We ran r²SCAN on the (Mg_Ga + F_i) complex in hexagonal gallium mononitride (charge 0, Cs symmetry, local vibrational mode: the 4th highest of 6, shared by the defect's F and Mg, in a phonon gap) and found that its share of the mode's kinetic energy (on the defect's Mg) is 0.41, its share of the mode's kinetic energy (on an N 1.50 Å from the defect's F) is 0.30, its share of the mode's kinetic energy (on the defect's F) is 0.13, its share of the mode's kinetic energy (on an N 2.02 Å from the defect's Mg) is 0.04 and its angle of the motion from the c axis (for the defect's Mg) is 8 degrees.
We ran r²SCAN on a Mg dopant on a Si site paired with a vanadium dopant on a Si site in 4H-carborundum (4H polytype, charge +1, Cs symmetry, local vibrational mode: the 2nd highest of 4, mostly of atoms other than the defect's Mg, in a phonon gap) and found that its share of the mode's kinetic energy (on a C 2.11 Å from the defect's Mg, the higher in share of 2 such) is 0.31, its share of the mode's kinetic energy (on a C 2.09 Å from the defect's Mg) is 0.21, its share of the mode's kinetic energy (on a C 2.11 Å from the defect's Mg, the lower in share of 2 such) is 0.10 and its share of the mode's kinetic energy (on the defect's Mg) is 0.07.